Computed values

Task: estimate the HSE06 hybrid DFT result for the (101) NiNb4P surface (space group P4/mcc, No. 124) (7.7 Å film).
Answer: mean density of states in a window of roughly ±0.2 eV centred on E_F 0.692 states/eV per atom

Q: What does r²SCAN+rVV10 give for the (100) Ni5Fe2 surface (space group C2/c, No. 15) (10.9 Å film)?
A: The mean density of states in a window of roughly ±0.2 eV centred on E_F is 0.782 states/eV per atom, the spin polarization around the Fermi energy is -65.98 % and the largest local magnetic moment (spin contribution) is 3.135 μB.

Task: estimate the r2SCAN meta-GGA result for a (001) film of ZrGa2Al3 (about 12 Å thick (on the ordered crystal's own axes)).
Answer: mean density of states in a window of roughly ±0.2 eV centred on E_F 0.314 states/eV per atom

Task: estimate the DFT (PBEsol) result for the (11-20) surface of TiPd4Al3 (space group R-3m) (10.9 Å film).
Answer: mean density of states in a window of roughly ±0.2 eV centred on E_F 0.607 states/eV per atom

Q: What does vdW-DF-C09 give for a (100) slab of Zn3Au2Sc2 (about 9 Å thick (on the ordered crystal's own axes), with Ag for the outermost Au)?
A: The mean density of states in a window of roughly ±0.2 eV centred on E_F is 0.822 states/eV per atom.

Q: What does HSE06 hybrid DFT give for the (311) Co3Rh surface (space group Pm-3m, No. 221) (5.4 Å film)?
A: The mean density of states in a window of roughly ±0.2 eV centred on E_F is 0.232 states/eV per atom, the spin polarization around the Fermi energy is -13.24 % and the largest local magnetic moment (spin contribution) is 2.347 μB.

Q: What does HSE06 hybrid DFT give for the (100) Zn2Ag3Mg3 surface (space group Immm, No. 71) (6.7 Å film)?
A: The mean density of states in a window of roughly ±0.2 eV centred on E_F is 0.256 states/eV per atom.

Q: What does DFT (PBEsol) give for a (10-10) film of Sc2FeCo3 (about 8 Å thick (on the ordered crystal's own axes), with Nb for the outermost Sc)?
A: The mean density of states in a window of roughly ±0.2 eV centred on E_F is 1.513 states/eV per atom, the spin polarization around the Fermi energy is -23.76 % and the largest local magnetic moment (spin contribution) is 1.611 μB.

Q: What does GAM give for the (110) IrMn2Hf3 surface (space group P4/mmm, No. 123) (8.9 Å film)?
A: The mean density of states in a window of roughly ±0.2 eV centred on E_F is 0.756 states/eV per atom, the spin polarization around the Fermi energy is -49.00 % and the largest local magnetic moment (spin contribution) is 3.199 μB.

Task: estimate the optB88-vdW result for Zn2VO4 (space group C2/m).
Answer: mean density of states in a window of roughly ±0.2 eV centred on E_F 0.376 states/eV per atom, spin polarization around the Fermi energy 100 % and largest local magnetic moment (spin contribution) 0.981 μB

Task: estimate the r2SCAN meta-GGA result for the (100) surface of MnCu2Zn6 (space group C2/m) (10.5 Å film) (remark: not the ground state).
Answer: mean density of states in a window of roughly ±0.2 eV centred on E_F 0.382 states/eV per atom, spin polarization around the Fermi energy -12.18 % and largest local magnetic moment (spin contribution) 3.800 μB

Task: estimate the r2SCAN meta-GGA result for the (010) BiRuAs surface (space group P2_1/c, No. 14) (9.7 Å film).
Answer: mean density of states in a window of roughly ±0.2 eV centred on E_F 0.420 states/eV per atom

Q: What does DFT (PBEsol) give for the (101) surface of Lu2BiO2 (space group I4/mmm) (10.9 Å film) (remark: doubtful)?
A: The mean density of states in a window of roughly ±0.2 eV centred on E_F is 0.077 states/eV per atom.

Q: What does MS1 give for Zn5SrBa4 (space group P4/mmm, No. 123)?
A: The mean density of states in a window of roughly ±0.2 eV centred on E_F is 0.805 states/eV per atom.

Task: estimate the r²SCAN+rVV10 result for the (10-11) surface of YNi6Ge6 (space group P6/mmm) (3.8 Å film).
Answer: mean density of states in a window of roughly ±0.2 eV centred on E_F 0.565 states/eV per atom

Task: estimate the vdW-DF-C09 result for the (10-10) Ag2IrY3 surface (space group P-3m1, No. 164) (12.8 Å film).
Answer: mean density of states in a window of roughly ±0.2 eV centred on E_F 0.734 states/eV per atom

Q: What does HSE06 hybrid DFT give for Al3AgNi2 (space group P4/mmm, No. 123)?
A: The mean density of states in a window of roughly ±0.2 eV centred on E_F is 0.241 states/eV per atom.

Task: estimate the DFT (PBEsol) result for the (11-20) surface of Y4C2Te (space group R-3m) (3.7 Å film).
Answer: mean density of states in a window of roughly ±0.2 eV centred on E_F 0.543 states/eV per atom

Q: What does r2SCAN meta-GGA give for the (11-20) InNbHfC surface (space group P-3m1, No. 164) (4.8 Å film)?
A: The mean density of states in a window of roughly ±0.2 eV centred on E_F is 0.654 states/eV per atom.

Task: estimate the DFT (PBEsol) result for the (001) surface of SrIrO4 (space group C2/c) (5.1 Å film).
Answer: mean density of states in a window of roughly ±0.2 eV centred on E_F 0.780 states/eV per atom

Task: estimate the HSE06 hybrid DFT result for the (110) Ru4TaTi3 surface (space group P4/mmm, No. 123) (6.5 Å film).
Answer: mean density of states in a window of roughly ±0.2 eV centred on E_F 0.540 states/eV per atom

Q: What does HSE06 hybrid DFT give for the (001) surface of HfTiBi (space group Pnma) (9.1 Å film)?
A: The mean density of states in a window of roughly ±0.2 eV centred on E_F is 0.603 states/eV per atom.

Task: estimate the r²SCAN+rVV10 result for MoTiC2 (space group R-3m, No. 166).
Answer: mean density of states in a window of roughly ±0.2 eV centred on E_F 0.316 states/eV per atom and average v_F 5.442 10⁵ m/s

Q: What does HSE06 hybrid DFT give for the (110) surface of Ti4Ta4W3 (space group C2/m) (13.4 Å film)?
A: The mean density of states in a window of roughly ±0.2 eV centred on E_F is 0.779 states/eV per atom.